Simulation summary

clean Cu(110), HfCl4 adsorbed on a full inhibitor layer of (dimethylamino)trimethylsilane (bound by SiMe3(NMe2) → SiC5H14N* + ½ H2; 1.9 per nm²), 1.08 nm² slab cell, gas phase at 10 Pa | transition-state theory on r2SCAN+rVV10 (remark: not checked against measurements; with estimated vibrations) | log10 of the equilibrium fractional coverage by the intact molecule at 250 °C, ignoring reactions -2.3
amorphous HfO2 with a surface F density of 6.7 nm⁻², bis(ethylcyclopentadienyl)ruthenium adsorbed on a full inhibitor layer of aniline (bound by aniline → aniline*; 3.3 per nm²), less one molecule per cell,, 1.19 nm² slab cell, gas phase at 10 Pa | transition-state theory on ωB97M-V//r2SCAN+rVV10 (remark: not checked against measurements; one patch of a glass that a learned potential made; the slab has a lower form; with estimated vibrations) | log10 of the equilibrium fractional coverage by the intact molecule at 250 °C, ignoring reactions -3.3